Crystal	Space group	Case	Theory	Remark	Result
non-crystalline In-Ga oxide of metal composition In:Ga = 2:1	-	O atom (bonded to 3 In and 1 Ga; 3.82 Å from the defect) at an O vacancy holding two H (charge +2; as one H on metal and a hydroxyl; the missing O was bonded to 1 In and 2 Ga; nearest metals Ga at 2.0 Å, Ga at 2.1 Å, In at 2.4 Å, In at 3.0 Å and Ga at 3.7 Å)	r2SCAN	such values missed their lab check; a learned potential made the glass	¹⁷O C_Q -3.66 MHz; electric-field-gradient (EFG) asymmetry η 0.62
SiH₂I–I bond-breaking step SiH₂I₂* → SiH₂I* + I* on Si-terminated TaSi₂(10-12) with 7.9 CH₃O nm⁻² preadsorbed	-	1.53 nm² cell	RPBE//rev-vdW-DF2	the surface itself rearranges; the layer rearranges into a lower form than its reference; an adsorbed state may be short-lived; it may split as it lands; the layer has a lower arrangement that the search missed; counts from the reactant's rearranged layer; the top may be too high, as its layer is in a higher form than the reactant's; the search may have missed a lower arrangement of the layer; may include a further rebuilding of the surface; the barrier may be far too high, as the top wasn't joined to the reactant; no saddle, as the path falls straight to the products; further bonds break past the saddle; the reactant is unbound in this method, so this means little	energy of the highest point on the proposed path relative to the adsorbed reactant 2.62 eV
initially bare bixbyite Y2O3(111), after adsorbing 1.5 HBr per nm²	-	1.94 nm² cell	r2SCAN+rVV10	-	E_HOMO of the slab's top half (vs. vacuum level) -6.30 eV; lowest unoccupied eigenvalue of the upper half of the slab, aligned to the vacuum level -1.83 eV
W (wolfram)	Im-3m, #229	step along [01-1] (that of faces tilted towards (111)) on the (211) surface, unreconstructed, one layer high, from the vicinal (322) surface with terraces 9.1 Å wide	RPBE on rescaled PBEsol geometries	the same calculation in r2SCAN+rVV10 missed its lab check; not converged with the slab's thickness or the k-mesh; depends on the convention for the terraces' area, here their perpendicular projection	E_step per period along the step 392 meV; formation energy per unit length of step edge 86.7 meV/Å